First-principles data

Formula  Symmetry  System  Theory  Calculated electronic band gap [eV]
AgCu4  I4/mmm  (110) surface, 3.8 Å film  GGA-PBEsol  0.00
Pd-Au-Sn compound Pd8AuSn2  C2/m  -  HSEsol  0.00
Rh3Sn  Pm-3m  (111) surface, 4.5 Å film  SCAN+rVV10  0.00
molybdenum platinum carbide (Mo2PtC)  P-3m1  (10-10) surface, 7.5 Å thin film  v2-sregTM  0.00
Sc2Cr2CSi2  C2/m  (100) surface, 4.2 Å film  HSE12s  0.00
barium rhodium germanide (BaRh3Ge2)  P6/mmm  -  SCAN  0.00
Ga2AlInP3As  Pm  -  HSE  1.87
Pt-Au compound Pt5Au  P4/mmm  (110) surface, 7.9 Å thin film  HISS  0.00